Within a learned potential, a-Sb24Ge23.5Se52.5 is found to have a density (d) of 4.911 g/cm^3, a number density of 33.70 atoms/nm³ and an average coordination number of 2.856. a-Hf0.63Al0.37O0.779N0.691 was studied in r2SCAN+rVV10 (remark: a learned potential made the glass), where its mass per unit volume equals 7.982 g/cm^3, its modulus of elasticity equals 164 GPa, its mean number of nearest neighbours around a cation equals 5.26, its average bond length equals 2.049 Å and its formation energy relative to the pure elements equals -2.57 eV/atom. amorphous 42.9Al2O3–49.6MgO–7.5La2O3 (mol%) was studied in r2SCAN+rVV10 (remark: a learned potential made the glass), where its mass per unit volume equals 3.563 g/cm^3, its modulus of elasticity equals 124 GPa, its mean number of nearest neighbours around a cation equals 4.79, its average bond length equals 1.980 Å and its formation energy relative to the pure elements equals -3.20 eV/atom. Within r2SCAN+rVV10, amorphous 75SiO2–13.1La2O3–11.9B2O3 (mol%) (remark: a learned potential made the glass) is found to have a mass per unit volume of 3.213 g/cm^3, a modulus of elasticity of 52.9 GPa, a mean number of nearest neighbours around a cation of 4.36, an average bond length of 1.869 Å and a formation energy relative to the pure elements of -3.06 eV/atom. Ni55Co34Au11 metallic glass was studied in r2SCAN (remark: a learned potential made the glass), where its mass per unit volume equals 10.55 g/cm^3, its average coordination number equals 12.1, its average bond length equals 2.526 Å and its formation energy relative to the pure elements equals 0.140 eV/atom. Within r2SCAN+rVV10, amorphous 59HfO2–41TiO2 (mol%) (remark: a learned potential made the glass) is found to have a mass per unit volume of 7.322 g/cm^3, a modulus of elasticity of 141 GPa, a mean number of nearest neighbours around a cation of 6.13, an average bond length of 2.041 Å and a formation energy relative to the pure elements of -3.55 eV/atom. Within r2SCAN+rVV10, a-Sb60Se30Te10 (remark: a learned potential made the glass) is found to have a mass per unit volume of 5.789 g/cm^3, a modulus of elasticity of 27.3 GPa, an average coordination number of 2.79, an average bond length of 2.800 Å and a formation energy relative to the pure elements of -0.0355 eV/atom. amorphous 17La2O3–29.2PbO–53.8TeO2 (mol%) was studied in r2SCAN+rVV10 (remark: a learned potential made the glass), where its mass per unit volume equals 6.140 g/cm^3, its modulus of elasticity equals 36.7 GPa, its mean number of nearest neighbours around a cation equals 5.15, its average bond length equals 2.310 Å and its formation energy relative to the pure elements equals -1.93 eV/atom. Within r2SCAN, Co38Fe31B17Hf14 metallic glass (remark: a learned potential made the glass) is found to have a mass per unit volume of 9.487 g/cm^3, an average coordination number of 12.1, an average bond length of 2.541 Å and a formation energy relative to the pure elements of -0.0658 eV/atom. a-Si0.89Y0.11O1.615N0.22 was studied in a learned potential, where its density (d) equals 2.631 g/cm^3, its number density equals 70.53 atoms/nm³ and its mean cation co-ordination number equals 4.219. Within r2SCAN+rVV10, amorphous 63HfO2–37ZrO2 (mol%) (remark: a learned potential made the glass) is found to have a mass per unit volume of 7.975 g/cm^3, a modulus of elasticity of 154 GPa, a mean number of nearest neighbours around a cation of 6.42, an average bond length of 2.117 Å and a formation energy relative to the pure elements of -3.70 eV/atom. Within r2SCAN+rVV10, amorphous 63ZnO–30HfO2–7SnO2 (mol%) (remark: a learned potential made the glass) is found to have a mass per unit volume of 7.236 g/cm^3, a modulus of elasticity of 111 GPa, a mean number of nearest neighbours around a cation of 5.02, an average bond length of 2.041 Å and a formation energy relative to the pure elements of -2.38 eV/atom.